Calculated properties

We ran PET-MAD-S 1.6 (machine-learned potential) on RuPdZnPb (P4mm) (-0.8% biaxial strain in the (001) plane) (remark: without LO-TO splitting) and found that its top zone-centre optical mode is 189 cm-1. We ran PBE0 on Mg2SnSiO6 (R3) (+3% biaxial strain in the (0001) plane, other dimensions held) and found that its calculated minimum direct energy gap is 5.323 eV. We ran GW (G₀W₀@PBE) on In4AsP3 (P-43m) and found that its calculated bandgap energy is 0.6 eV. When wurtzite ZnS (P6₃mc, No. 186) (wurtzite starting geometry) is calculated with PET-OMat-S (machine-learned potential), the energy relative to the R3m phase is 1.28 meV per atom.